## uncovered MgO (100) crystal face, etch step CF3I(g) → CF3 (on 2 Mg and 1 O) + I (on 2 Mg) (CF3I breaking its C-I bond), cell area 1.41 nm²
transition-state theory on HSE06-D3(BJ)//r2SCAN+rVV10 results
remark: not checked against measurements; a lower path may exist
log₁₀[r(1 Torr, 25 °C)/s⁻¹] for reaction from the gas phase (r per free site): -31.3
log₁₀[r(1 Torr, 250 °C)/s⁻¹] for reaction from the gas phase (r per free site): -17.3
log₁₀[r(1 Torr, 600 °C)/s⁻¹] for reaction from the gas phase (r per free site): -9.6
log10 of the rate constant in s⁻¹ for reaction from the adsorbed state at 25 °C: -28.2
log10 of the rate constant in s⁻¹ for reaction from the adsorbed state at 250 °C: -10.7
log10 of the rate constant in s⁻¹ for reaction from the adsorbed state at 600 °C: -1.4

## amorphous phase of In-Ga-Zn-O with 2:1:1 cation stoichiometry, H atom (neighbours Ga at 1.69 Å (which has 3 O), In at 2.03 Å (5 O); nearest O at 2.53 and 2.61 Å) at an O vacancy holding one H (charge -1; as H on metal; the missing O was bonded to 1 In and 2 Ga; nearest metals Ga at 1.8 Å, In at 2.1 Å, Ga at 2.7 Å, In at 3.2 Å and Zn at 3.3 Å)
LAK on r2SCAN geometries results
remark: such values missed their lab check, which had only other elements; a learned potential made the glass; it may ionize in a larger cell; metals trap two of the electrons, and in HSE06 such forms are almost never as stable as charge +1; includes a lasting rearrangement of the glass
C_Q (e²qQ/h) of ²H: 0.046 MHz
electric-field-gradient (EFG) asymmetry η: 0.55

## the gas-phase dissociation InFI → InF + I
B2GP-PLYP-D3(BJ)//ωB97X-D3(BJ) results
remark: not checked against measurements
BDE at 0 K: 0.74 eV

## amorphous InGaZnO4 of low density (4.75 g/cm³), In atom (bonded to 5 O and 1 H; to 5 O without the defect; 2.04 Å from the defect) at an O vacancy holding two H (charge 0; as two H on metals; the missing O was bonded to 2 In and 1 Ga; nearest metals Ga at 1.7 Å, In at 2.0 Å, In at 2.4 Å, Ga at 3.3 Å and Zn at 3.8 Å)
LAK on r2SCAN geometries results
remark: such values missed their lab check, which had only other elements; a learned potential made the glass; the sign means little, as η is near 1
C_Q (e²qQ/h) of ¹¹⁵In: 141 MHz

## elemental silicon, substitutional Cr atom, charge -1, spin 3/2, about C3v symmetry, nucleus: Cr with 4 Si at 2.43 Å, part of the defect and with the most spin
PBEsol on HSE06 geometries results
remark: transition-metal guests' couplings missed their lab check; the orbital term is left out, and may be large
isotropic ⁵³Cr hyperfine coupling constant: 7.41 MHz
anisotropic hyperfine constant b of ⁵³Cr (A∥ = a + 2b): -0.46 MHz

## single gas-phase pair of neutral N and Au atoms, for the lowest-energy unrestricted determinant found
scalar-relativistic r2SCAN results
expectation value of the total spin-squared operator S² at r = 0.2 Å: 0.00
expectation value of the total spin-squared operator S² at r = 0.25 Å: 0.00
expectation value of the total spin-squared operator S² at r = 0.3 Å: 0.00
expectation value of the total spin-squared operator S² at r = 0.35 Å: 0.00
expectation value of the total spin-squared operator S² at r = 0.4 Å: 0.00
expectation value of the total spin-squared operator S² at r = 0.45 Å: 2.01

## Al at the Σ9 symmetric tilt grain boundary with [1-10] tilt axis and (221) habit plane in fcc Ir, substitutional at an Ir site 1.7 Å from the GB plane, one solute per 0.89 nm²
DFT-r2SCAN results
remark: this method missed its lab check
energy of the segregated solute minus that of the solute on a substitutional site in bulk Ir: 0.08 eV

## amorphous HfO2 with 6.7 OH per nm², reaction OH* + FC6H4NH2 → C6H5FN* + H2O, 1.19 nm² cell
HSE06-D3(BJ)//r2SCAN+rVV10 results
remark: not checked against measurements; one patch of a glass that a learned potential made
reaction energy from the separated reactants to the adsorbed products: -0.48 eV
overall reaction energy, separated reactants to separated products: 0.39 eV
ΔE_r for non-interacting reactants going to non-interacting products, with the surface annealed: 0.04 eV
energy cost of desorbing the volatile by-product: 0.87 eV

## zinc-blende GeSi [F-43m], interstitial N
DD-RSH-CAM results
remark: a lower state may be missing; this method missed its lab check
maximum stable charge state, q_max: 1 e
lowest stable charge state: -1 e

## an isolated pair of neutral Nb and In atoms, lowest electronic state found, relative to the separate atoms
scalar-relativistic CCSD(T) results
remark: not checked against measurements
potential energy of interaction with the atoms 0.9 Å apart: 356.5 eV
potential energy of interaction with the atoms 1 Å apart: 226.7 eV
potential energy of interaction with the atoms 1.1 Å apart: 149.0 eV
potential energy of interaction with the atoms 1.2 Å apart: 100.0 eV
potential energy of interaction with the atoms 1.3 Å apart: 67.55 eV
potential energy of interaction with the atoms 1.4 Å apart: 45.55 eV

## (101) face of alpha-cristobalite SiO₂ carrying 4.9 hydroxyls per square nanometre as single silanols, Hf atom (bonded to 4 I, and to O of the surface) of intact adsorbed HfI4, surface coverage 0.61 nm⁻²
HSE06 ΔSCF on r2SCAN+rVV10 geometries results
remark: not checked against measurements; less sure for a transition metal in a compound
shift in Hf 4f7/2 core ionisation energy relative to hafnium attached to 4 I in HfI₄ gas: -0.56 eV

## bare (0001) face of ruthenium, reaction [C5H7O2]* + HfCp2Cl2 → Cl* + [C5H7O2]Hf(C5H5)2Cl* (HfCp2Cl2 = dichlorobis(cyclopentadienyl)hafnium) at a full inhibitor layer of acetylacetone (enol) (bound by Hacac → C5H7O2* + ½ H2; 2.5 per nm²), less one molecule per cell,, surface cell area 1.57 nm²
r2SCAN+rVV10 results
Hf–O distance between the reacting atoms in the transition state: 2.70 Å
Hf–Cl distance between the reacting atoms in the transition state: 2.63 Å
Cl–Ru distance between the reacting atoms in the transition state: 2.62 Å

## LuPtIn [P-62m, #189], r2SCAN-optimized geometry
PBEsol + Boltzmann transport with a constant mean free path results
remark: the same calculation in r2SCAN missed its lab check; so anisotropic that a polycrystal's value can lie far from the mean
apparent carrier density 1/(e·abs(⟨R_H⟩)) at 295 K: 1.30 ×10²² cm⁻³
Hall-effect mobility at 295 K per nm of carrier mean free path: 3.16 cm² V⁻¹ s⁻¹

## bare (110) face of molybdenum, reaction MoO2Cl2 → MoO2Cl2* (between the inhibitors) at a full inhibitor layer of butanal (bound by butanal → C4H7O* + ½ H2; 5.9 per nm²), surface cell area 1.54 nm²
r2SCAN+rVV10 results
remark: not checked against measurements; the top may be a constrained point on the way into the layer
apparent activation energy relative to the separated reactants: 0.47 eV

## C-type yttrium sesquioxide, Si interstitial migration, path: the lowest for long-range travel, charge +4
DFT-r2SCAN results
remark: not checked against measurements
lowest principal component of the activation elastic dipole tensor, transition state minus the orientation average of the ground state (positive if the crystal expands): -12.4 eV
ΔP_2 (ΔP_1 ≤ ΔP_2 ≤ ΔP_3), principal values of the saddle-point elastic dipole minus the orientation-averaged ground-state dipole, positive = expansive: -1.6 eV
highest principal value of the activation elastic dipole tensor (saddle point minus orientation-averaged ground state, positive for expansion): 1.1 eV

## As-doped 3C-SiC (F-43m) with 6.25% of the Si sites substituted (3.0×10²¹ cm⁻³), neutral dopants in a periodic supercell, undoped r2SCAN lattice parameters, without SOC
HSE06 on r2SCAN geometries results
remark: not checked against measurements
n/N_D: 1
calculated E_g (undoped host): 2.223 eV

## reaction Ru(CO)₂(NH₃)(g) + e⁻ → Ru(CO)(NH₃)⁻(g) + CO⁺(g) + e⁻
PBE0-D3(BJ)//ωB97X-D3(BJ) results
remark: not checked against measurements
thermodynamic threshold (T = 0 K): 15.30 eV

## antipolar orthorhombic (Pbca) Hf0.5Zr0.5O2 with Ca on 3.12% of the cation sites and compensating vacancies on 1.56% of the O sites, clamped to the polar phase's (001) plane at +2% biaxial strain, in its own lowest orientation, one quasi-random Zr16Hf15CaO63 cell
r2SCAN+rVV10 results
CN_eff(O): 3.4
average length of bonds to O: 2.149 Å

## bare (111) face of platinum, HfCl4 adsorbed on a full inhibitor layer of acetic acid (bound by AcOH → C2H3O2* + ½ H2; 7.2 per nm²), surface cell area 1.67 nm²
r2SCAN+rVV10 results
remark: not checked against measurements
adsorption energy for molecular (undissociated) adsorption, negative if favourable: -0.36 eV

## gallium mononitride, Sr dopant on a Ga site, most stable geometry for each charge state
DD-r2SCAN results
remark: not checked against measurements
charge-state +1 relaxation volume, Fermi level pinned to the valence band edge: 16.3 Å3
relaxation volume at charge +1, Fermi level at the bottom of the conduction band: 22.3 Å3
strain derivative of the defect formation energy, dE_f/dε, for biaxial tension in the (001) plane, q = +1, E_F at the VBM: -369 meV/%
strain sensitivity of the defect formation energy under [100] uniaxial tensile stress, signed minimum over orientations (q = +1, Fermi level at VBM): -125 meV/%
maximum strain derivative of the defect formation energy over orientations, uniaxial tension along [100], charge state +1, Fermi level at the VBM: -124 meV/%

## a-Ta₂O₅ with an OH site density of 4.7 sites/nm², reaction O-H* + Hf(NMe2)4 → O-Hf(NMe2)3* + HNMe2 (Hf(NMe2)4 = tetrakis(dimethylamido)hafnium) at a full inhibitor layer of trimethoxy(propyl)silane (bound by Si(nPr)(OMe)3 + H* → SiC5H13O2* + CH4O; 1.6 per nm²), 1.27 nm² supercell, gas pressure 10 Pa
transition-state theory on r2SCAN+rVV10 results
remark: not checked against measurements; one patch of a glass that a learned potential made; other bonds change too; the slab has a lower form; with estimated vibrations
log₁₀ of the net reaction rate per surface site (s⁻¹) at 150 °C, side reactions ignored: 4.1
log₁₀ of the net reaction rate per surface site (s⁻¹) at 250 °C, side reactions ignored: 4.1
log₁₀ of the net reaction rate per surface site (s⁻¹) at 350 °C, side reactions ignored: 3.6

## gas-phase ligand exchange Ir(acac)(CO)2 + Zn(C2H5)2 → Ir(C2H5)(CO)2 + Zn(C2H5)(acac), acac: acetylacetonate
ωB97X-D3(BJ) results
transition-state entropy at 298 K and 1 bar (relative to the separated reactants, singlet path): -192.3 J/(mol K)
zero-point contribution to the transition-state enthalpy (relative to the separated reactants, singlet path): 1.3 kJ/mol

## Mo(NMe2)4 adsorbed on TiN(111), with a full layer of O in the places of the next N, molecularly adsorbed at 1.08 per nm²
r2SCAN+rVV10 results
remark: not checked against measurements; an idealized termination; a bond of the surface opens
E_ad (negative values indicate attraction to the surface): -1.68 eV

## dissociation of adsorbed SiCl₄ into adsorbed SiCl₃ and Cl on the Ni/Si-terminated NiSi(111) surface
RPBE//rev-vdW-DF2 results
E_a,app (from the gas-phase reactant): 1.05 eV